{"formula": "N diffusion along the Σ17 (410)[001] symmetric tilt grain boundary in fcc Cu", "xc": "r²SCAN", "remark": "this method missed its lab check", "ΔE_sub of N relative to the most stable N state there [eV]": 0.82, "energy of the N interstitial relative to the lowest-energy N configuration there [eV]": 0.00}
{"formula": "volume diffusion of nitrogen in tungsten", "xc": "RPBE", "remark": "the same calculation in r2SCAN missed its lab check", "ΔE_sub of N relative to the most stable N state there [eV]": 0.73, "energy of the N interstitial relative to the lowest-energy N configuration there [eV]": 0.00}
{"formula": "N diffusion in the fcc Ir matrix, away from grain boundaries", "xc": "r²SCAN", "remark": "this method missed its lab check", "ΔE_sub of N relative to the most stable N state there [eV]": 0.93, "energy of the N interstitial relative to the lowest-energy N configuration there [eV]": 0.00}